{"formula": "Si(100)-(2×1), with one OH and one H on each dimer, and every OH on the same side of the row", "case": "surface O atom (bonded to H and Si, and to Hf of the adsorbate; level with the adsorbate-free surface's top heavy atom) beside the adsorbed product of the step O-H* + HfCl4 → O-HfCl3* + HCl, coverage 0.85 per nm²", "xc": "r2SCAN ΔSCF on r2SCAN+rVV10 geometries", "remark": "its lab check passed, but had no case like this; the product may have lower forms", "O 1s BE (vs. E_vac of the adsorbate-free surface, one-point calibration to experiment) [eV]": 537.30}
{"formula": "hydroxyl-covered monoclinic HfO₂(-111) with OH densities of 2.3 nm⁻² (terminal) and 2.3 nm⁻² (bridging)", "case": "surface O atom (bonded to Hf, and to Hf of the adsorbate; accepting an H bond from O; level with the adsorbate-free surface's top heavy atom) beside the adsorbed product of the step O-Hf(NMe2)3* → O-HfH(NMe2)2* + MeN=CH2 (earlier: Hf(NMe2)4 binds at O-H and loses NMe2 as HNMe2), adsorption density 0.76 nm⁻²", "xc": "r2SCAN ΔSCF on r2SCAN+rVV10 geometries", "remark": "its lab check passed, but had no case like this; the product may have lower forms", "O 1s BE (vs. E_vac of the adsorbate-free surface, one-point calibration to experiment) [eV]": 535.13, "ΔBE(O 1s) vs. the substrate peak [eV]": -0.07, "initial-state part of BE(O 1s) − BE(substrate O 1s) [eV]": -0.13, "O 1s final-state shift vs. the substrate line [eV]": 0.06}
{"formula": "amorphous SiO₂ with 4.1 OH groups/nm²", "case": "surface O atom (bonded to H and Si, and to Al of the adsorbate; donating an H bond to O; 1.3 Å below the adsorbate-free surface's top heavy atom) beside intact adsorbed AlEt3, adsorption density 0.69 nm⁻²", "xc": "r2SCAN ΔSCF on r2SCAN+rVV10 geometries", "remark": "its lab check passed, but had no case like this; one small patch, and a learned potential made the glass; the surface is metastable, as it has a lower form; at best metastable, as a reacted form is lower", "O 1s BE (vs. E_vac of the adsorbate-free surface, one-point calibration to experiment) [eV]": 539.36, "ΔBE(O 1s) vs. the substrate peak [eV]": 1.16, "initial-state part of BE(O 1s) − BE(substrate O 1s) [eV]": 1.02, "O 1s final-state shift vs. the substrate line [eV]": 0.14}
{"formula": "hydroxylated α-Al₂O₃ (0001) facet with bridge-bonded OH at a surface concentration of 15.3/nm²", "case": "surface O atom (bonded to H and 2 Al, and to Zr of the adsorbate; level with the adsorbate-free surface's top heavy atom) beside the adsorbed product of the step O-H* + O-ZrCl3* → (O)2ZrCl2* + HCl (earlier: ZrCl4 binds at O-H and loses Cl as HCl), adsorption density 0.73 nm⁻²", "xc": "HSE06 ΔSCF on r2SCAN+rVV10 geometries", "remark": "its lab check passed, but had no case like this; the product may have lower forms", "O 1s BE (vs. E_vac of the adsorbate-free surface, one-point calibration to experiment) [eV]": 535.70, "ΔBE(O 1s) vs. the substrate peak [eV]": 1.55}
{"formula": "p(2×2)-O/Ir(111) (0.25 ML, fcc hollow)", "case": "O atom (bonded to C; one of 4 alike) of intact adsorbed Mo(CO)6, adsorption density 0.98 nm⁻²", "xc": "RPBE ΔSCF on r2SCAN+rVV10 geometries", "remark": "its lab check passed, but had no case like this; partly dissociated, with a bond stretched by over 18%; at best metastable, as a reacted form is lower; a bond of the surface opens", "binding energy of the O 1s photoemission line (zero at the Fermi level, calibrated using one measured line) [eV]": 532.46}
{"formula": "Mo(110) (clean surface)", "case": "O atom (in OH; bonded to H, and to 3 Mo of the surface) of reacted H2O (split into OH (on Mo) and H (on Mo)), adsorption density 0.89 nm⁻²", "xc": "r2SCAN ΔSCF on r2SCAN+rVV10 geometries", "remark": "other products may be lower", "binding energy of the O 1s photoemission line (zero at the Fermi level, calibrated using one measured line) [eV]": 532.39}
{"formula": "hydroxylated (111)-oriented MgO slab with 13.1 bridged OH groups per nm²", "case": "O atom (bonded to O of the surface; accepting 2 H bonds from O) of adsorbed atomic O, adsorption density 1.09 nm⁻²", "xc": "HSE06 ΔSCF on r2SCAN+rVV10 geometries", "remark": "at best metastable, as a reacted form is lower; less sure, as electrons probably drifted into a level that the hole pulls down", "O 1s BE (vs. E_vac of the adsorbate-free surface, one-point calibration to experiment) [eV]": 533.93, "ΔBE(O 1s) vs. the substrate peak [eV]": 1.84}
{"formula": "(2×2)-O_hcp/Ru(0001) at θ_O = 0.25", "case": "surface O atom (bonded to Ru, and to 2 Si of the adsorbate; 1.1 Å above the adsorbate-free surface's top heavy atom) beside reacted Si2H6 (split into 2 × SiH2 (on O and Ru) and 2 × H (on Ru)), adsorption density 0.99 nm⁻²", "xc": "PBEsol ΔSCF on r2SCAN+rVV10 geometries", "remark": "its lab check passed, but had no case like this; other products may be lower", "binding energy of the O 1s photoemission line (zero at the Fermi level, calibrated using one measured line) [eV]": 531.23}
{"formula": "W(110) (clean surface)", "case": "O atom (in ClMoO2; bonded to Mo, and to W of the surface; one of 2 alike) of reacted MoO2Cl2 (split into ClMoO2 (on W) and Cl (on W)), adsorption density 0.88 nm⁻²", "xc": "RPBE ΔSCF on r2SCAN+rVV10 geometries", "remark": "its lab check passed, but had no case like this; other products may be lower", "binding energy of the O 1s photoemission line (zero at the Fermi level, calibrated using one measured line) [eV]": 530.04}
{"formula": "Co(0001) (clean surface)", "case": "O atom (in C5MoO5; bonded to C and Mo) of reacted Mo(CO)6 (split into C5MoO5 (on Co) and CO (on Co)), adsorption density 1.19 nm⁻²", "xc": "PBEsol ΔSCF on r2SCAN+rVV10 geometries", "remark": "its lab check passed, but had no case like this; other products may be lower", "binding energy of the O 1s photoemission line (zero at the Fermi level, calibrated using one measured line) [eV]": 531.17}
{"formula": "hydroxylated monoclinic ZrO2(-111), with 4.5 bridging OH per nm²", "case": "surface O atom (bonded to 2 H and Zr; donating an H bond to O; 0.9 Å above the adsorbate-free surface's top heavy atom) beside reacted CF3COOH (split into C2F3O2 (on Zr) and H (on O)), coverage 0.75 per nm²", "xc": "r2SCAN ΔSCF on r2SCAN+rVV10 geometries", "remark": "its lab check passed, but had no case like this; other products may be lower", "O 1s BE (vs. E_vac of the adsorbate-free surface, one-point calibration to experiment) [eV]": 538.38, "ΔBE(O 1s) vs. the substrate peak [eV]": 3.72, "initial-state part of BE(O 1s) − BE(substrate O 1s) [eV]": 1.69, "O 1s final-state shift vs. the substrate line [eV]": 2.03}
{"formula": "pristine (101) facet of anatase TiO₂", "case": "surface O atom (bonded to 2 Ti, and to Si of the adsorbate; 0.2 Å above the adsorbate-free surface's top heavy atom) beside the adsorbed product of the step SiMe3(NMe2) → SiMe3* + NMe2*, adsorption density 0.86 nm⁻²", "xc": "PBEsol ΔSCF on r2SCAN+rVV10 geometries", "remark": "its lab check passed, but had no case like this; the product may have lower forms", "O 1s BE (vs. E_vac of the adsorbate-free surface, one-point calibration to experiment) [eV]": 536.49, "ΔBE(O 1s) vs. the substrate peak [eV]": 0.82}
{"formula": "clean hexagonal La₂O₃(0001)", "case": "surface O atom (bonded to 3 La, and to Hf of the adsorbate; 0.5 Å above the adsorbate-free surface's top heavy atom) beside the adsorbed product of the step HfCl4 → HfCl3* + Cl*, adsorption density 0.83 nm⁻²", "xc": "r2SCAN ΔSCF on r2SCAN+rVV10 geometries", "remark": "its lab check passed, but had no case like this; the product may have lower forms; a little less sure, as it converged slowly", "O 1s BE (vs. E_vac of the adsorbate-free surface, one-point calibration to experiment) [eV]": 534.18}
{"formula": "Ge(100)-(2×1), with one OH and one H on each dimer, and every OH on the same side of the row", "case": "surface O atom (bonded to H and Ge, and to Hf of the adsorbate; 0.1 Å above the adsorbate-free surface's top heavy atom) beside the adsorbed product of the step O-H* + HfCl4 → O-HfCl3* + HCl, coverage 0.78 per nm²", "xc": "r2SCAN ΔSCF on r2SCAN+rVV10 geometries", "remark": "its lab check passed, but had no case like this; the product may have lower forms", "O 1s BE (vs. E_vac of the adsorbate-free surface, one-point calibration to experiment) [eV]": 537.02}
{"formula": "hydroxylated w-ZnO(0001) with a bridging OH coverage of 5.6 nm⁻²", "case": "surface O atom (bonded to Zn, and to Mo of the adsorbate; 0.6 Å above the adsorbate-free surface's top heavy atom) beside the adsorbed product of the step O-H* + MoO2Cl2 → O-MoO2Cl* + HCl, adsorption density 0.92 nm⁻²", "xc": "HSE06 ΔSCF on r2SCAN+rVV10 geometries", "remark": "its lab check passed, but had no case like this; the slab has an unscreened polarization field; the slab's own field lowers the top's lines by roughly 0.2 eV against the substrate's; the product may have lower forms", "O 1s BE (vs. E_vac of the adsorbate-free surface, one-point calibration to experiment) [eV]": 533.64, "ΔBE(O 1s) vs. the substrate peak [eV]": 0.53}
{"formula": "amorphous SiO₂ capacitor with Mo(110) electrodes and 1.8 excess O atoms per nm²", "case": "O atom (bonded to 1 Si at 1.64 Å and 2 Mo at 2.15 to 2.16 Å; 1.6 Å into the amorphous SiO2 from the electrode's outer plane) in a stack", "xc": "r2SCAN ΔSCF", "remark": "atoms' shifts narrowly missed their lab check; one small model of the interface; the stack has a lower, rebuilt form; the oxide's binding energies are probably too high", "oxygen 1s photoelectron binding energy Eb below the Fermi level, calibrated to one experimental reference line [eV]": 531.13}
{"formula": "clean (110)-oriented RuAl surface", "case": "O atom (bonded to Mo, and to Al and 2 Ru of the surface) of intact adsorbed MoOCl4, adsorption density 1.00 nm⁻²", "xc": "PBEsol ΔSCF on r2SCAN+rVV10 geometries", "remark": "its lab check passed, but had no case like this; at best metastable, as a reacted form is lower", "binding energy of the O 1s photoemission line (zero at the Fermi level, calibrated using one measured line) [eV]": 531.38}
{"formula": "amorphous InGaZnO₄ with 6.9 OH groups/nm²", "case": "O atom (bonded to C and Si, and to Ga of the surface) of intact adsorbed Si(OEt)4, adsorption density 0.86 nm⁻²", "xc": "HSE06 ΔSCF on r2SCAN+rVV10 geometries", "remark": "its lab check passed, but had no case like this; one small patch, and a learned potential made the glass; the surface is metastable, as it has a lower form; partly dissociated, with a bond stretched by over 18%; a bond of the surface opens", "O 1s BE (vs. E_vac of the adsorbate-free surface, one-point calibration to experiment) [eV]": 536.55, "ΔBE(O 1s) vs. the substrate peak [eV]": 2.01}
{"formula": "a-HfO₂/a-SiO₂ capacitor with TiN(001) top and bottom electrodes and an extra 1.7 O atoms per nm²", "case": "O atom (bonded to 1 Ti at 1.96 Å and 2 Hf at 2.00 to 2.13 Å; 2.7 Å from the defect's centre; 1.9 Å into the amorphous HfO2 from the electrode's outer plane) at interstitial F (1.8 Å into the amorphous HfO2 from the electrode's outer plane) in a stack", "xc": "PBEsol ΔSCF on r2SCAN geometries", "remark": "atoms' shifts narrowly missed their lab check; one small model of the interface; includes a wider rearrangement of the stack; the oxide's binding energies are probably too high", "oxygen 1s photoelectron binding energy Eb below the Fermi level, calibrated to one experimental reference line [eV]": 530.50}
{"formula": "clean, distorted cubic TaN(100) surface", "case": "O atom (in OH; bonded to H, and to Ta of the surface) of reacted acetic acid (split into C2H3O (on Ta) and OH (on Ta)), adsorption density 0.65 nm⁻²", "xc": "RPBE ΔSCF on r2SCAN+rVV10 geometries", "remark": "its lab check passed, but had no case like this; the thin slab distorts; the surface is metastable, as it has a lower form; the slab is probably too thin, so it may be 0.4 eV off; other products may be lower", "binding energy of the O 1s photoemission line (zero at the Fermi level, calibrated using one measured line) [eV]": 531.32}
{"formula": "Ti₃AlC(001)/m-HfO₂(001)/Ti₃AlC(001) stack", "case": "O atom (bonded to 3 Hf at 2.05 to 2.19 Å and 1 La at 2.55 Å; bonded to the added La; 4.2 Å into the monoclinic HfO2(001) from the electrode's outer plane) at La on Hf's site (2.8 Å into the monoclinic HfO2(001) from the electrode's outer plane) in a stack", "xc": "LAK ΔSCF on r2SCAN geometries", "remark": "atoms' shifts narrowly missed their lab check; one small model of the interface; the stack's own moments are left out; the oxide's binding energies are probably too high", "oxygen 1s photoelectron binding energy Eb below the Fermi level, calibrated to one experimental reference line [eV]": 531.61}
{"formula": "bare NiSi(010), in the setting Pnma, whose b is the shortest axis", "case": "O atom (in CO; bonded to C) of reacted Mo(CO)6 (split into C5MoO5 (on Ni and Si) and CO (on Ni)), coverage 0.89 per nm²", "xc": "r2SCAN ΔSCF on r2SCAN+rVV10 geometries", "remark": "its lab check passed, but had no case like this; the thin slab distorts; the surface is metastable, as it has a lower form; other products may be lower", "binding energy of the O 1s photoemission line (zero at the Fermi level, calibrated using one measured line) [eV]": 532.79}
{"formula": "Cu(111) (clean surface)", "case": "O atom (bonded to C, and to Cu of the surface) of intact adsorbed benzaldehyde, adsorption density 1.14 nm⁻²", "xc": "r2SCAN ΔSCF on r2SCAN+rVV10 geometries", "remark": "its lab check passed, but had no case like this", "binding energy of the O 1s photoemission line (zero at the Fermi level, calibrated using one measured line) [eV]": 530.29}
{"formula": "MIM structure with a monoclinic HfO₂(010) dielectric, TiN(001) electrodes and 3.7 × 10¹⁴ cm⁻² of excess O", "case": "O atom (bonded to 3 Hf at 2.00 to 2.08 Å; 3.1 Å from the defect's centre; 4.4 Å into the monoclinic HfO2(010) from the electrode's outer plane) at interstitial O (1.7 Å into the monoclinic HfO2(010) from the electrode's outer plane) in a stack", "xc": "PBEsol ΔSCF on r2SCAN geometries", "remark": "atoms' shifts narrowly missed their lab check; one small model of the interface; includes a wider rearrangement of the stack; the oxide's binding energies are probably too high", "oxygen 1s photoelectron binding energy Eb below the Fermi level, calibrated to one experimental reference line [eV]": 530.80}
{"formula": "adsorbate-free CoSi₂(111) cut to expose an intact Si-Co-Si sandwich layer", "case": "O atom (bonded to S) of intact adsorbed SOCl2, adsorption density 0.91 nm⁻²", "xc": "PBEsol ΔSCF on r2SCAN+rVV10 geometries", "remark": "its lab check passed, but had no case like this; at best metastable, as a reacted form is lower", "binding energy of the O 1s photoemission line (zero at the Fermi level, calibrated using one measured line) [eV]": 530.77}